Simulation summary

Formula & Case & Method & Remark & Result \\
\hline
N replacing O in the TiN(001)/m-ZrO₂(010)/TiN(001) stack with 5.5 additional O per square nanometre & 4.6 Å from the electrode's outer plane at interface 1, in the monoclinic ZrO2, at a site bonded to 3 Zr, 9.2×10¹³ per cm² & LAK & one site in one model & defect charge q for the Fermi level at that of the electrode -1 e; defect-to-electrode electron transfer (Bader charge analysis) -0.35; nitrogen Bader charge -1.64 e \\
V_O defect in the TiN(001)–m-HfO₂(010)–TiN(001) sandwich & 9.5 Å from the electrode's outer plane at interface 1, in the monoclinic HfO2, at a site bonded to 4 Hf, 9.4×10¹³ per cm² & HSE06 & one site in one model & defect charge q for the Fermi level at that of the electrode 0.00 e; defect-to-electrode electron transfer (Bader charge analysis) 0.01; shortest distance across the vacancy, Hf-Hf 3.36 Å \\
N in place of O in a stack of (001) monoclinic HfO₂ between (001) Ti₃AlC electrodes & 8.7 Å from the electrode's outer plane at interface 1, in the monoclinic HfO2, at a site bonded to 3 Hf, 7.5×10¹³ per cm² & HSE06 & one site in one model; run without spin & defect charge q for the Fermi level at that of the electrode -1 e; defect-to-electrode electron transfer (Bader charge analysis) -0.13; distance from the N atom to its nearest bonded neighbour, Hf 1.98 Å; nitrogen Bader charge -1.71 e \\
La on Hf's site in a stack of monoclinic HfO2(010) between Mo(110) electrodes & 10.4 Å from the electrode's outer plane at interface 1, in the monoclinic HfO2, at a site bonded to 7 O, 9.4×10¹³ per cm² & HSE06 & one site in one model & defect charge q for the Fermi level at that of the electrode -1 e; defect-to-electrode electron transfer (Bader charge analysis) -0.28; distance from the La atom to its nearest bonded neighbour, O 2.23 Å; lanthanum Bader charge 2.18 e \\
interstitial O in a TaC(001)/m-HfO₂(001)/TaC(001) stack & 7.9 Å from the electrode's outer plane at interface 1, in the monoclinic HfO2, 7.5×10¹³ per cm² & HSE06 & one site in one model; the defect moves or rebonds away from this site & defect charge q for the Fermi level at that of the electrode -2 e; defect-to-electrode electron transfer (Bader charge analysis) -0.83; distance from the O atom to its nearest bonded neighbour, Hf 2.03 Å; oxygen Bader charge -1.35 e \\
F on O's site in a stack of monoclinic HfO₂(010) between Pt(111) electrodes & 9.7 Å from the electrode's outer plane at interface 1, in the monoclinic HfO2, at a site bonded to 3 Hf, 9.4×10¹³ per cm² & LAK & one site in one model; run without spin & defect charge q for the Fermi level at that of the electrode 1 e; defect-to-electrode electron transfer (Bader charge analysis) 0.41; fluorine Bader charge -0.82 e \\
interstitial O in a stack of amorphous Al2O3 between W(110) electrodes with 6.2 more O per nm² & 8.6 Å from the electrode's outer plane at interface 1, in the amorphous Al2O3, 8.8×10¹³ per cm² & HSE06 & one site in one model & defect charge q for the Fermi level at that of the electrode -2 e; defect-to-electrode electron transfer (Bader charge analysis) -0.95; distance from the O atom to its nearest bonded neighbour, Al 1.77 Å; oxygen Bader charge -1.70 e \\
vacant O site in a stack of non-crystalline HfO₂ between W(110) contacts & 9.6 Å from the electrode's outer plane at interface 1, in the amorphous HfO2, at a site bonded to 2 Hf, 8.8×10¹³ per cm² & HSE06 & one site in one model; only metastable here & defect charge q for the Fermi level at that of the electrode 0.00 e; defect-to-electrode electron transfer (Bader charge analysis) 0.01; shortest distance across the vacancy, Hf-Hf 3.30 Å \\